First-principles data

r²SCAN gives the (20-1) surface plane of Ca₂Bi₂O₂S₃ [C2/m] (top layer S, then Bi) a change in distance of the outermost S atoms from the slab midplane on relaxation of -0.67 Å.
r²SCAN gives the (001) surface plane of Na₂H₄Te₂O₇ [P-1] (top layer NaO, then O) a change in distance of the outermost O atoms from the slab midplane on relaxation of -0.34 Å and a change in distance of the outermost Na atoms from the slab midplane on relaxation of -0.44 Å.
r²SCAN predicts that the (100) surface plane of KNa₂CuO₂ [I4mm] (top layer KNa₂CuO₂, then KNa₂CuO₂) has a change in distance of the outermost Na atoms from the slab midplane on relaxation of -0.02 Å, a change in distance of the outermost Cu atoms from the slab midplane on relaxation of -0.08 Å and a change in distance of the outermost K atoms from the slab midplane on relaxation of -0.07 Å.
r²SCAN gives the (10-2) surface plane of Y₂IrO₆ [P2₁/c] (top layer O, then O and Y) a change in distance of the outermost O atoms from the slab midplane on relaxation of -0.10 Å.